Formula	Symmetry	Case	Method	Remark	Surface energy [J/m2]
Ba<sub>2</sub>Tc<sub>3</sub>O<sub>8</sub>(100)	#65	-	r²SCAN	may be polar	1.23
ScMo<sub>2</sub>N<sub>3</sub>(10-11)	#194	-	r²SCAN	-	1.42
Mo<sub>3</sub>Mn(111)	#123	-	r²SCAN	-	2.94
Cs5Bi3Br10F4	Fm-3m	(100) surface	r²SCAN	perhaps lowered by a distortion	0.17